Task: estimate the PBE0-D3(BJ)//ωB97X-D3(BJ) result for the gas-phase dissociation GeCl2(py) → GeCl2 + pyridine (py: pyridine) (remark: not checked against measurements).
Answer: BDE at 0 K 1.01 eV

Q: What does scalar-relativistic r2SCAN give for a pair of neutral Cl and Nb atoms in vacuum (lowest state identified, negative values mean the niobium end is negative)?
A: The electric dipole moment μ(r = 0.6 Å) is -0.64 D, the electric dipole moment μ(r = 0.7 Å) is 2.31 D, the electric dipole moment μ(r = 0.8 Å) is 2.35 D, the electric dipole moment μ(r = 0.9 Å) is 1.20 D, the electric dipole moment μ(r = 1 Å) is 0.83 D and the electric dipole moment μ(r = 1.1 Å) is 0.81 D.

Q: What does PBE0-D3(BJ)//ωB97X-D3(BJ) give for gaseous GaFCl2 (name: dichlorofluorogallium) (remark: not checked against measurements)?
A: The adiabatic ionization potential is 11.52 eV, the EA (vertical) is 0.59 eV, the adiabatic electron affinity (EA_a) is 1.91 eV and the anion VDE is 3.23 eV.

Q: What does optB86b-vdW on r2SCAN geometries give for an interstitial Cu atom (Cu(i)) in Nb2N (niobium subnitride) (P-31m) (remark: not checked against measurements)?
A: The dissolution energy of Cu, referenced to bulk Cu is 3.95 eV.

Q: What does LAK on r2SCAN geometries give for a Ga atom (bonded to 5 O; 4.00 Å from the defect) at an O vacancy holding one H (charge +1; as H on metal; the missing O was bonded to 1 Ga and 3 Zn; nearest metals Zn at 1.8 Å, Zn at 1.9 Å, Zn at 2.6 Å, Ga at 3.0 Å and In at 3.4 Å) in InGaZnO4 with an amorphous structure (remark: such values missed their lab check; a learned potential made the glass; the sign means little, as η is near 1)?
A: The NQCC C_Q for Ga-71 is 10.9 MHz.

Task: estimate the PBE0-D3(BJ) on r2SCAN+rVV10 geometries result for the reaction Zr-O + NH3 → Zr-NH2 + H-O of one molecule with one Zr-O bond in amorphous-phase ZrO2 (for one 2.02 Å Zr–O bond chosen for its low-energy transition state, attacked Zr coordinated by 6 O, leaving O by 3 Zr, Zr–O–Zr angles 130° and 132° to that bond) (remark: a learned potential made the glass; the attacked bond doesn't fully break).
Answer: computed Eg(Γ) at the transition state 5.89 eV and computed Eg(Γ) of the product cell 5.92 eV

Q: What does r2SCAN-D4//ωB97X-D3(BJ) give for the gas-phase dissociative ionization e⁻ + Cu(hfac) → Cu⁺ + hfac + 2 e⁻ (hfac: hexafluoroacetylacetonato) (remark: not checked against measurements)?
A: The thermochemical reaction threshold ΔE(0 K) is 12.09 eV.

Task: estimate the rev-vdW-DF2//r2SCAN+rVV10 result for the reaction O-[C2H5]* + MoCl5 → O-MoCl4* + [C2H5]Cl at a full inhibitor layer of iodoethane (bound by EtI + H* → C2H5* + HI; 4.5 per nm²) on non-crystalline Al2O3 with 7.2 surface OH groups per square nanometer (simulation cell cross-section 1.11 nm²) (remark: not checked against measurements; one patch of a glass that a learned potential made; the slab has a lower form).
Answer: ΔEr for forming the adsorbed products from the non-interacting reactants -0.62 eV and ΔE, separated reactants → separated products -1.50 eV